Calculated properties

| Formula | Space group | System | Functional | Result |
|---|---|---|---|---|
| CaPtH4 | - | (001) film, about 10 Å thick (on the ordered crystal's own axes), with F for the outermost H | r²SCAN | calculated E_gap 1.97 eV |
| RhNb | - | (101) slab, ~11 Å thick | N12 | calculated E_gap 0.00 eV |
| Ti3CN2 | No. 11 | Cl substitutional on C, site fraction 1/4 | HSE | ΔE_sub 2.55 eV |
| AuNi2La2 | No. 65 | - | HSEsol | calculated E_gap 0.00 eV |
| GeSeTe | No. 24 | - | optB86b-vdW | average electron effective mass 0.29 m_e |
| Nb4InC2Bi | No. 187 | - | MACE-MPA-0 (machine-learned potential) | Hill shear modulus 62.27 GPa; E_Hill 164.1 GPa; elastic stiffness constant C11 233.9 GPa; elastic stiffness constant C12 101.9 GPa; elastic stiffness constant C13 106.9 GPa; elastic stiffness constant C33 249.0 GPa |
| Pb7CaSe8 | No. 123 | far configuration | GGA-PBEsol | E_int of the pair (< 0 for attraction) -0.046 eV |
| L10 NiFe(1 1 0) surface | No. 123 | film 7.0 angstroms in thickness | GGA-PBEsol | D(E) averaged from about 0.2 eV below to about 0.2 eV above E_F 1.038 states/eV per atom; spin polarization near E_F -71.64 %; maximum local spin moment 2.891 Bohr magnetons |
| ZnNi3Ca2Si4 | No. 115 | neutral Si monovacancy (site 2 of 3), supercell size: 30 atoms, reference: pure elements | GGA-PBEsol | E_f 2.34 eV |
| AuPd3Mg4(11-20) surface | No. 166 | film 4.5 angstroms in thickness | GGA-PBEsol | work function Φ 3.84 eV |
| NdO2 | No. 12 | - | HSE | maximum local spin moment 2.824 Bohr magnetons |
| Sn6Rh4Ba(0 0 1) surface | No. 121 | film 4.8 angstroms in thickness | HSE | calculated E_gap 0.00 eV |